Calculated properties

r²SCAN+rVV10 run on Sb₂ScY (P4/mmm) finished: states at Fermi level with spin-orbit coupling = 0.13 per eV per atom
r²SCAN shifted to the HSE06 gap run on ordered Sr₀.₅Ca₁.₅LaSbO₆ (P1) finished: onset of direct absorption at 1 per μm = 6.09 eV, computed onset above band gap = 0.37 eV, onset of direct absorption at 10 per μm = 6.33 eV, direct absorption at 589 nm = 0.00 per μm, efficiency of an ideal solar cell 0.5 μm thick by direct absorption = 0.0 %
r²SCAN+rVV10 shifted to the HSE06 gap run on F₆PaRb (Cmme) finished: refractive index at long wavelengths = 1.50, electronic permittivity = 2.26, refractive index at 589 nm = 1.52, birefringence at long wavelengths = 0.056, birefringence at 589 nm = 0.058, Abbe number = 60
DFT (r2SCAN) run on AgHgRhF6 (P-31c) finished: computed band gap = 1.08 eV